{"compound": "FeMnSSe", "space_group": "R3m, #160", "system": "(10-10) biaxial strain, ε = +2.4%", "method": "PBEsol", "average volume per atom [Å3/atom]": 14.7}